Computed values

| compound | system | theory | remark | result |
|---|---|---|---|---|
| bare Cu(111) substrate | ordered monolayer of the phosphonic acid C11H23O3P (R-PO(OH)2 → RPO3H* + ½ H2, R = undec-10-enyl), areal density 3.64 nm⁻², 1-molecule supercell | r2SCAN+rVV10 on rev-vdW-DF2 geometries | not checked against measurements | energy of reaction per attached molecule starting from the unfunctionalised substrate and the gas (negative if downhill) -2.47 eV; work function of the bare surface 4.95 eV |
| bare α-Al2O3(0001) | ordered monolayer of the alcohol C8H18O (R-OH → RO* + H*, R = octyl, H* on a surface anion), 5.11 molecules per nm², 1 per cell | rev-vdW-DF2 | not checked against measurements | energy of reaction per attached molecule starting from the unfunctionalised substrate and the gas (negative if downhill) -2.25 eV; reaction energy per unit area relative to the uncoated surface and gas-phase molecules (negative = favorable) -11.5 eV/nm² |
| bare monoclinic HfO2(-111) | ordered monolayer of the thiol C10H5F17S (R-SH → RS* + H*, R = 1H,1H,2H,2H-perfluorodecyl, H* on a surface anion), 3.44 molecules per nm², 3 per cell | BEEF-vdW on rev-vdW-DF2 geometries | not checked against measurements; protons moved, so the layer isn't quite the equation's product | energy of reaction per attached molecule starting from the unfunctionalised substrate and the gas (negative if downhill) -1.72 eV |